Q: What does HISS give for the (010) surface of Rh6Zn5B (Immm) (8.9 Å film) (remark: doubtful: it includes the strain energy of another functional's geometry)?
A: The surface energy is 1.93 J/m2.